First-principles data

| formula | symmetry | method | mean plasma frequency [eV] |
|---|---|---|---|
| Sr$_2$CuZnSi$_2$ | #187 | PBEsol, from the Fermi surface | 3.61 |
| Y$_2$SnTe | #166 | r²SCAN, from the Fermi surface | 2.12 |
| NaWO$_3$ | #204 | r²SCAN, from the Fermi surface | 5.39 |
| Li$_2$LaTa$_2$O$_7$ | #139 | r²SCAN, from the Fermi surface | 2.60 |
| NiZrTe$_5$ | #63 | r²SCAN+rVV10, from the Fermi surface | 3.36 |
| Y$_3$CI$_4$ | #12 | r²SCAN+rVV10, from the Fermi surface | 1.65 |
| LuCoSi | #62 | r²SCAN, from the Fermi surface | 2.55 |
| hexagonal antiperovskite NaBa$_3$N | - | r²SCAN+rVV10, from the Fermi surface | 2.68 |